According to LAK on r2SCAN geometries, a Zn atom (bonded to 4 O; 3.93 Å from the defect) at interstitial H (charge -1; as a hydroxyl; nearest metals Zn at 2.2 Å, Zn at 2.2 Å, Zn at 2.6 Å, In at 2.7 Å and In at 2.9 Å) in amorphous indium zinc oxide with an atomic In:Zn ratio of 1:2 (remark: such values missed their lab check; a learned potential made the glass; it may ionize in a larger cell; metals trap two of the electrons, and in HSE06 such forms are almost never as stable as charge +1) has a quadrupole coupling C_Q of ⁶⁷Zn of 17.7 MHz.

According to r²SCAN, a Zn atom (bonded to 4 O; to 3 O without the defect; 3.83 Å from the defect) at an O vacancy (charge +2; the missing O was bonded to 2 In and 2 Zn; nearest metals Zn at 2.1 Å, In at 2.2 Å, In at 2.4 Å, Zn at 3.1 Å and In at 3.8 Å) in a-InGaZnO (In:Ga:Zn = 3:1:1) (remark: such values missed their lab check; a learned potential made the glass) has a quadrupole coupling C_Q of ⁶⁷Zn of 34.6 MHz and a field-gradient asymmetry η of 0.41.

At the HSE06 on r2SCAN geometries level, a Zn atom (bonded to 4 O; 2.86 Å from the defect) at interstitial H (charge -1; as a hydroxyl; nearest metals Zn at 2.4 Å, In at 2.6 Å, In at 2.7 Å, Ga at 2.9 Å and Zn at 2.9 Å) in amorphous In-Ga-Zn oxide (In:Ga:Zn = 1:1:2) (remark: such values missed their lab check; a learned potential made the glass; it may ionize in a larger cell; metals trap two of the electrons, and in HSE06 such forms are almost never as stable as charge +1; includes a lasting rearrangement of the glass) shows a quadrupole coupling C_Q of ⁶⁷Zn of 23.5 MHz.

At the r²SCAN level, a Zn atom (neighbours O at 1.90, 2.03, 2.06 and 2.20 Å; H at 1.73 Å; nearest metal Zn at 2.93 Å; 1.73 Å from the defect) at interstitial H (charge -1; as H on metal; nearest metals Zn at 1.7 Å, Zn at 1.9 Å, In at 2.3 Å, Ga at 2.4 Å and Zn at 3.1 Å) in a-InGaZnO (In:Ga:Zn = 5:1:3) (remark: such values missed their lab check; a learned potential made the glass; usually not the lowest form at this charge) shows a quadrupole coupling C_Q of ⁶⁷Zn of 14.0 MHz and a field-gradient asymmetry η of 0.67.

At the LAK on r2SCAN geometries level, a Zn atom (bonded to 4 O; 3.09 Å from the defect) at an O vacancy holding one H (charge -1; as H on metal; the missing O was bonded to 1 In and 2 Zn; nearest metals Zn at 1.7 Å, In at 1.9 Å, Zn at 2.0 Å, Zn at 3.1 Å and Zn at 3.4 Å) in amorphous In-Zn oxide (In:Zn = 1:1) (remark: such values missed their lab check; a learned potential made the glass; it may ionize in a larger cell; metals trap two of the electrons, and in HSE06 such forms are almost never as stable as charge +1) shows a quadrupole coupling C_Q of ⁶⁷Zn of -29.9 MHz.

According to LAK on r2SCAN geometries, a Zn atom (bonded to 4 O; 3.88 Å from the defect) at interstitial H (charge -1; as a hydroxyl; nearest metals Zn at 2.6 Å, Zn at 2.7 Å, In at 2.7 Å, Ga at 3.0 Å and Zn at 3.2 Å) in amorphous In-Ga-Zn oxide (In:Ga:Zn = 2:1:2) (remark: such values missed their lab check; a learned potential made the glass; it may ionize in a larger cell; metals trap two of the electrons, and in HSE06 such forms are almost never as stable as charge +1; includes a lasting rearrangement of the glass) has a quadrupole coupling C_Q of ⁶⁷Zn of 34.9 MHz.

At the r²SCAN level, a Zn atom (bonded to 4 O; 3.95 Å from the defect) at an O vacancy with one H 4.0 Å away (charge -1; as H on metal; the missing O was bonded to 2 In and 1 Ga; the metals nearest to the vacant site are Zn at 1.7 Å, In at 2.0 Å, In at 2.5 Å, Zn at 3.0 Å and Ga at 3.5 Å) in a-InGaZnO₄ (cooling rate 270 K/ps) (remark: such values missed their lab check; a learned potential made the glass; it may ionize in a larger cell; metals trap two of the electrons, and in HSE06 such forms are almost never as stable as charge +1) shows a quadrupole coupling C_Q of ⁶⁷Zn of 27.7 MHz and a field-gradient asymmetry η of 0.64.

According to r²SCAN, a Zn atom (bonded to 4 O at 1.89 to 2.00 Å) in a-InGaZnO (In:Ga:Zn = 2:1:3) (pristine, quenched model 5) (remark: such values missed their lab check; a learned potential made the glass) has a quadrupole coupling C_Q of ⁶⁷Zn of -19.2 MHz and a field-gradient asymmetry η of 0.67.

According to HSE06 on r2SCAN geometries, a Zn atom (bonded to 4 O at 1.93 to 2.03 Å) (the lower in coupling of 2 such) in amorphous gallium zinc oxide with an atomic Ga:Zn ratio of 1:1 (pristine, quenched model 4) (remark: such values missed their lab check; a learned potential made the glass; the sign means little, as η is near 1) has a quadrupole coupling C_Q of ⁶⁷Zn of 16.0 MHz.

According to r²SCAN, a Zn atom (bonded to 4 O at 1.94 to 2.06 Å) (the higher in coupling of 2 such) in amorphous gallium zinc oxide with an atomic Ga:Zn ratio of 1:5 (pristine, quenched model 3) (remark: such values missed their lab check; a learned potential made the glass) has a quadrupole coupling C_Q of ⁶⁷Zn of 19.9 MHz and a field-gradient asymmetry η of 0.37.

According to r²SCAN, a Zn atom (bonded to 4 O; 2.96 Å from the defect) at interstitial H (charge -1; as a hydroxyl; nearest metals Ga at 2.3 Å, Zn at 2.3 Å, Zn at 2.6 Å, Zn at 2.7 Å and Zn at 2.8 Å) in a-InGaZnO (In:Ga:Zn = 1:3:6) (remark: such values missed their lab check; a learned potential made the glass; metals trap two of the electrons, and in HSE06 such forms are almost never as stable as charge +1; the sign means little, as η is near 1) has a quadrupole coupling C_Q of ⁶⁷Zn of -14.7 MHz and a field-gradient asymmetry η of 0.94.

According to HSE06 on r2SCAN geometries, a Zn atom (bonded to 4 O; 3.56 Å from the defect) at an O vacancy (charge +2; the missing O was bonded to 1 In and 3 Zn; nearest metals Zn at 2.0 Å, Zn at 2.2 Å, Zn at 2.5 Å, In at 2.6 Å and In at 3.3 Å) in amorphous indium zinc oxide with an atomic In:Zn ratio of 1:5 (remark: such values missed their lab check; a learned potential made the glass) has a quadrupole coupling C_Q of ⁶⁷Zn of 28.2 MHz.

At the HSE06 on r2SCAN geometries level, a Zn atom (bonded to 4 O; 1.57 Å from the defect) at an O vacancy (charge 0; the missing O was bonded to 1 In and 2 Zn; nearest metals Zn at 1.6 Å, In at 1.6 Å, Zn at 1.9 Å, Ga at 3.4 Å and Ga at 3.6 Å) in a-InGaZnO (In:Ga:Zn = 1:2:1) (remark: such values missed their lab check; a learned potential made the glass) shows a quadrupole coupling C_Q of ⁶⁷Zn of 22.8 MHz.

At the HSE06 on r2SCAN geometries level, a Zn atom (bonded to 4 O at 1.86 to 2.05 Å) in amorphous In-Ga-Zn oxide (In:Ga:Zn = 2:3:1) (defect-free, quenched sample 5) (remark: such values missed their lab check; a learned potential made the glass) shows a quadrupole coupling C_Q of ⁶⁷Zn of 27.1 MHz.

At the LAK on r2SCAN geometries level, a Zn atom (bonded to 4 O; 3.29 Å from the defect) at an O vacancy holding one H (charge +1; as H on metal; the missing O was bonded to 3 Ga; nearest metals Ga at 1.8 Å, Ga at 1.9 Å, Ga at 2.5 Å, Zn at 3.4 Å and Zn at 3.6 Å) in amorphous gallium zinc oxide with an atomic Ga:Zn ratio of 1:2 (remark: such values missed their lab check; a learned potential made the glass; includes a lasting rearrangement of the glass) shows a quadrupole coupling C_Q of ⁶⁷Zn of -16.7 MHz.

At the LAK on r2SCAN geometries level, a Zn atom (bonded to 4 O; 2.37 Å from the defect) at interstitial H (charge -1; as a hydroxyl; nearest metals Zn at 2.4 Å, In at 2.6 Å, In at 2.7 Å, Zn at 2.8 Å and In at 2.9 Å) in amorphous indium zinc oxide with an atomic In:Zn ratio of 2:1 (remark: such values missed their lab check; a learned potential made the glass; it may ionize in a larger cell; metals trap two of the electrons, and in HSE06 such forms are almost never as stable as charge +1; includes a lasting rearrangement of the glass) shows a quadrupole coupling C_Q of ⁶⁷Zn of 18.7 MHz.